r2SCAN predicts that tetragonal LaFe<sub>2</sub>Si<sub>2</sub> (I4/mmm, No. 139) has a magnetisation of 0.00 T and a size of the spin polarisation at Fermi level of 0.0 %.